When ordered KAlSe0.5S0.5Te (C2, No. 5) is calculated with PBEsol (remark: doubtful: the cell and its end members may not have kept one structure), the ΔH_mix relative to KAlSTe (I212121) and KAlSeTe (I212121) is -1.263 meV/atom.